Compound & Symmetry & Theory & Remark & Harmonic mean of the directional hole effective masses [m_0] \\
\hline
BaO₃Sb & C2/m & rSCAN & doubtful & 0.608 \\